Calculated properties

## low-cristobalite SiO2(101) carrying 4.9 single silanol (≡Si–OH) sites per nm², etch step (*CH2)2(*O)SiF + H(g) → (*CH2)2SiF• + *OH (H• breaking the Si-O back bond, from the O side; CH2 in place of two of the site's O neighbours), 1.63 nm² surface cell
r2SCAN+rVV10 results
vacuum-aligned HOMO level of the starting slab: -7.67 eV
vacuum-aligned LUMO level of the starting slab: -1.38 eV
Δμz per cell (TS − initial surface, z pointing out of the surface): -0.04 e Å